Compound	Space group	System	Method	Result
AlRh<sub>7</sub>	Fm-3m	-	r2SCAN meta-GGA	density of states within about 0.2 eV of the Fermi level 0.944 states/eV per atom; shear modulus (Hill average) 146.2 GPa; Young's modulus (Hill average) 370.5 GPa; elastic constant C11 398.6 GPa; elastic constant C12 198.4 GPa; elastic constant C44 188.5 GPa
TaF3Cl	Pm-3m	-	DFT (PBEsol)	density of states within about 0.2 eV of the Fermi level 0.351 states/eV per atom; shear modulus (Hill average) 48.34 GPa; Young's modulus (Hill average) 131.7 GPa; elastic constant C11 414.7 GPa; elastic constant C12 31.92 GPa; elastic constant C44 9.08 GPa
MoNb<sub>7</sub>	P4/mmm	-	MS-B86bl	density of states within about 0.2 eV of the Fermi level 1.293 states/eV per atom
Ga<sub>2</sub>PtFe	P4/mmm	-	DFT (PBEsol)	density of states within about 0.2 eV of the Fermi level 0.434 states/eV per atom; mean Fermi velocity 3.996 10⁵ m/s; spin polarisation near the Fermi level -8.69 %; largest spin moment on one atom 0.558 μB
infinite-layer NiGdO<sub>2</sub>	-	-	r2SCAN meta-GGA	density of states within about 0.2 eV of the Fermi level 0.119 states/eV per atom; spin polarisation near the Fermi level 71.89 %; largest spin moment on one atom 6.757 μB
AlCo<sub>2</sub>Zr	Fm-3m	on the lattice of ZrCo2Ga	r2SCAN meta-GGA	density of states within about 0.2 eV of the Fermi level 0.326 states/eV per atom; mean Fermi velocity 4.428 10⁵ m/s; spin polarisation near the Fermi level 95.47 %; shear modulus (Hill average) 94.54 GPa; Young's modulus (Hill average) 240.2 GPa; elastic constant C11 287.3 GPa
Hf4AlC2As	P-6m2	-	rMS-RPBEl	density of states within about 0.2 eV of the Fermi level 0.416 states/eV per atom
PtIrMnTi	Pmmm	-	PBEsol+SOC	density of states within about 0.2 eV of the Fermi level 0.895 states/eV per atom; largest spin moment on one atom 2.559 μB; largest orbital moment on one atom, in size 0.067 μB
GaAlAsBi	Pmn21	-	r2SCAN+rVV10	density of states within about 0.2 eV of the Fermi level 0.018 states/eV per atom
Cr	Im-3m	+1% biaxial strain in the (001) plane	DFT-LDA	density of states within about 0.2 eV of the Fermi level 0.690 states/eV per atom; mean Fermi velocity 5.426 10⁵ m/s; energy relative to the unstrained cell 4.152 meV/atom; mean in-plane stress, positive in tension 6.018 GPa
GeSiC	P-3m1	-3.6% biaxial strain in the (0001) plane	r2SCAN+rVV10	density of states within about 0.2 eV of the Fermi level 0.155 states/eV per atom; energy relative to the unstrained cell 45.90 meV/atom; mean in-plane stress, positive in tension -14.65 GPa
Zr3Pd4In2	P-3m1	at 6 GPa	DFT (PBEsol)	density of states within about 0.2 eV of the Fermi level 0.521 states/eV per atom
Pt5Li4	I4/mmm	-	LDA (VWN)	density of states within about 0.2 eV of the Fermi level 0.607 states/eV per atom
W<sub>2</sub>Ta<sub>5</sub>	C2/m	-	r2SCAN+SOC	density of states within about 0.2 eV of the Fermi level 0.895 states/eV per atom
Mo<sub>2</sub>NbTiO<sub>6</sub>	R3	-	DFT (PBEsol)	density of states within about 0.2 eV of the Fermi level 0.674 states/eV per atom; spin polarisation near the Fermi level -16.06 %; largest spin moment on one atom 0.460 μB
anti-CdI2-type dititanium oxide	P-3m1	-	HSE06 hybrid DFT	density of states within about 0.2 eV of the Fermi level 0.219 states/eV per atom; mean Fermi velocity 6.056 10⁵ m/s